Calculated properties

| compound | system | theory | remark | result |
|---|---|---|---|---|
| gas-phase reaction InBr3 + HF → InFBr2 + HBr | - | ωB97M-V | not checked against measurements; the saddle lies below the separated products; a lower saddle may have been missed; the barrier from the reactants' complex may be much higher | one-step barrier height in enthalpy at 298 K with respect to the free reactants 26.6 kJ mol⁻¹; ΔG‡ (298 K, 1 bar), one step, relative to separated reactants 65 kJ mol⁻¹; ΔG‡ (500 K, 1 bar), one step, relative to separated reactants 93 kJ mol⁻¹; ΔG‡ (700 K, 1 bar), one step, relative to separated reactants 120 kJ mol⁻¹; ΔS_act at 298 K, 1 bar (one step, reactants at infinite separation) -130 J/(mol K) |
| amorphous InGaZnO4 (cooled at 3 K/ps) | O atom (neighbours Ga at 1.79 Å (which has 3 O), In at 2.14 Å (5 O), In at 2.25 Å (6 O); 1.99 Å from the defect) at an O vacancy (charge +2; the missing O was bonded to 1 In and 2 Ga; nearest metals Ga at 2.2 Å, In at 2.5 Å, Ga at 2.7 Å, Ga at 3.2 Å and In at 3.7 Å), 1 eV broadening, energy scale calibrated to ZnO's measured peak | r2SCAN with half a core hole | such values missed their lab check; a learned potential made the glass; includes a lasting rearrangement of the glass | onset energy of the oxygen K-edge NEXAFS spectrum at the 0.25 Mb level 531.58 eV; center of gravity of the O K-edge absorption from 528 to 548 eV 538.38 eV; oxygen K-edge absorption peak energy (1st of 3 peaks) 533.3 eV; O K-edge XAS peak position (peak 2 of 3) 538.0 eV; O K-edge photoabsorption peak location (no. 3 of 3) 544.5 eV |
| interstitial O2 molecule in a-GaZnO with Ga:Zn = 1:1 | at a void-edge site hosting molecular O2 (S = 1) at q = 0, neither O coordinated to a metal | HISS | a learned potential made the glass; not checked against measurements, and a related check on crystals missed; one site in one model | (0/2-) charge transition level below the CBM 1.07 eV; (0/-) charge transition level below the CBM 1.15 eV; (-/2-) charge transition level below the CBM 0.98 eV |
| fluorinated rutile SnO2(110), with 4.7 terminal F and 4.7 bridging F per nm², after replacing 0.8 O per nm² by 2 F each | 1.29 nm² cell | HSE06//r2SCAN+rVV10 | a rebuilt layer, which a real surface needn't reach; sensitive to the slab's thickness | change in the vacuum level from the unmodified surface, with potentials aligned deep in the slab -0.29 eV |
| the gas-phase ion-pair formation e⁻ + InMe(acac) → InMe⁺ + acac⁻ + e⁻ | acac: acetylacetonato | B2GP-PLYP-D3(BJ)//ωB97X-D3(BJ) | not checked against measurements | thermodynamic threshold (T = 0 K) 6.99 eV |
| Cu(111)-supported Cu6 cluster | energetically preferred flat adsorption geometry | r2SCAN+rVV10 | - | smallest Cu-Cu separation within the cluster 2.45 Å; minimum distance to surface Cu atoms 2.38 Å; Q_Bader of the cluster 0.03 e; cluster net spin magnetic moment from Hirshfeld analysis 0.0 μB; cluster adhesion energy referenced to the unrelaxed gas-phase cluster in its supported shape (positive means bound) 9.68 eV |
| a single Ni adatom on Si(100)-(2×1), with one Cl on each dimer atom | - | PBEsol | the same calculation in r2SCAN+rVV10 missed its lab check on barriers; it lies within the top layers, so is no ordinary adatom | minimum activation energy for surface diffusion by hopping 1.271 eV; ΔE_hop, second easiest direction 1.514 eV |
| planar-constrained hexagonal h-GaN with 25% of the cations replaced by Er | zero external stress, random alloy modelled by one Ga36Er12N48 SQS | LDA | not checked against measurements | a lattice parameter 3.446 Å; c-axis lattice constant 4.672 Å |
| clean RuAl(110) surface | N atom (bonded to 3 C, and to Ru of the surface) of intact adsorbed NMe3, 1.00 nm⁻² coverage | r2SCAN+rVV10 | - | interatomic distance between bonded N and C atoms 1.48 Å; N(adsorbate)-Ru(surface) bond distance 2.34 Å; height relative to the topmost heavy atom of the surface before adsorption 2.5 Å |
| amorphous Ta2O5 with 4.7 OH per 100 Å² of surface | reaction O-H* + MoCl5 → O-MoCl4* + HCl at a full inhibitor layer of butylphosphonic acid (bound by BuPO3H2 + OH* → PC4H10O3* + H2O; 4.7 per nm²), less one molecule per cell,, 1.27 nm² supercell | rev-vdW-DF2//r2SCAN+rVV10 | not checked against measurements; from a constrained structure, not a true saddle; one patch of a glass that a learned potential made; the reference layer relaxed to a lower form; the slab has a lower form | transition-state energy relative to the separated reactants 1.39 eV; activation energy E_a referenced to the adsorbed state 2.32 eV; shift of the transition-state energy by the inhibitor, inhibited less uninhibited surface, each at its best site 3.33 eV |
| pair of neutral Cl and Zr atoms in vacuum | for the lowest-energy unrestricted determinant found | scalar-relativistic PBE0 | unlike r2SCAN's | N↑ − N↓ at 0.3 Å separation 1; N↑ − N↓ at 1 Å separation 1; N↑ − N↓ at 1.1 Å separation 3; N↑ − N↓ at 1.3 Å separation 1; N↑ − N↓ at 2 Å separation 1 |
| Mo(110), with half a layer of O in threefold hollows (2×1) | surface Mo atom (bonded to H, O and 10 Mo; 1.1 Å below the adsorbate-free surface's top heavy atom) beside the adsorbed product of the step N2H4 → NHNH2* + H* (N2H4 dissociates at a bond to H), coverage 0.89 per nm² | RPBE ΔSCF on r2SCAN+rVV10 geometries | the product may have lower forms | Mo 3d5/2 core-level binding energy (CLBE, Fermi-level reference, aligned to one measured peak) 228.06 eV; ΔBE(Mo 3d5/2) vs. the substrate peak 0.16 eV |